Calculated properties

Within PET-MAD-S 1.6 (machine-learned potential), Bi2SbAu3F18 [Immm, No. 71] is found to have a highest Gamma-point phonon wavenumber of the calculated cell of 686.3 cm^-1.
Within PBEsol, SrIn2P2 [R-3m] is found to have a Hill shear modulus of 35.20 GPa, a VRH-averaged elastic modulus E of 87.32 GPa, an elastic modulus C11 of 110.9 GPa, an elastic modulus C12 of 25.89 GPa and an elastic modulus C13 of 31.98 GPa.
Within r²SCAN, Mn substituting for Fe (4-fold site) in CuFe4NiO8 [C2/m] (25% Mn) (remark: doubtful) is found to have a total spin magnetic moment of the cell of 20 μB and a maximum atom-resolved spin moment of 4.066 μB.
Within HISS, InRh4Mg5 [P4/mmm, No. 123] is found to have a theoretical band gap Eg of 0.00 eV.
a (100)-oriented FeMnYGe2 surface [I-4m2, No. 119] (5.8 Å thick) was studied in r2SCAN+rVV10, where its work function Φ equals 4.02 eV.
a (100)-oriented CuSrSeF surface [P4/nmm, No. 129] (4.0 Å thick) was studied in PBEsol, where its ionisation energy equals 3.80 eV.
A neutral Hg vacancy (site 1 of 3) in Cd4Hg3ZnS8 [Pm] (32-atom cell, from the pure elements) was studied in HSE06 (remark: doubtful: it includes the strain energy of another functional's geometry), where its ΔEf equals 3.83 eV.
Hf2TiSe6 [P-31m] was studied in vdW-DF-cx (remark: doubtful: it includes the strain energy of another functional's geometry), where its formation energy from the elements equals -1.32 eV per atom.
a (100)-oriented Cr7V surface [I4/mmm, No. 139] (8.0 Å thick) was studied in r2SCAN+rVV10, where its work function Φ equals 4.99 eV.
Within PBEsol+DMFT, the neutral point defect H_i in MnW2B2 [P4/mbm, No. 127] (30 atoms per supercell) (remark: not the ground state) is found to have a largest paramagnetic-state d-shell local moment at long times of 1.831 μB and a largest instantaneous d-shell magnetic moment of 2.476 μB.
The point defect Ge_Ga (site 1 of 2) in AlGaInP3 [Pm, No. 6] (substitution level 1/4) was studied in vdW-DF-cx (remark: doubtful), where its total spin magnetic moment of the cell equals 0.308 μB and its maximum atom-resolved spin moment equals 0.063 μB.
The point defect Al_Fe in a sheet of Ga2Fe2S5 (substitution level 1/8) was studied in PBEsol (remark: not the ground state), where its degree of spin polarisation around EF equals -15.93 %, its total spin magnetic moment of the cell equals 10.37 μB and its maximum atom-resolved spin moment equals 2.732 μB.